{"compound": "Ga2AgPd2Y", "space_group": "P-3m1", "method": "GGA-PBEsol", "heat of formation [eV atom⁻¹]": -0.67}
{"compound": "MoNb5", "space_group": "Cmmm", "system": "uniaxially strained by -3.6% along [010]", "method": "HSEsol", "remark": "doubtful: differences from other cells or methods may come from unequal k-meshes, smearings or other settings", "softest optical mode frequency at q = 0 (negative if unstable) [cm⁻¹]": 127.5}
{"compound": "SiS2", "space_group": "P42/mnm", "method": "r²SCAN", "calculated minimum direct band gap [eV]": 0.316}
{"compound": "Tl2BaSe4", "space_group": "Cccm", "method": "r²SCAN", "calculated band gap Eg [eV]": 1.32}
{"compound": "Ir3PtCu4", "space_group": "P4/mmm", "system": "on the lattice of Ir3PtAl4", "method": "r²SCAN", "density of states N(E) averaged over approximately EF ± 0.2 eV [states/eV per atom]": 1.599}
{"compound": "Ag2RbF3", "space_group": "Immm", "method": "HISS", "calculated minimum direct band gap [eV]": 4.168}
{"compound": "RhKF6", "space_group": "R-3", "system": "at 10 GPa", "method": "HSE06", "max. atomic spin moment ms [μ_B]": 1.171}
{"compound": "Li2SnMg2Te4", "space_group": "C2/m", "method": "LDA", "hole eff. mass (directional harmonic avg.) [m_0]": 0.519}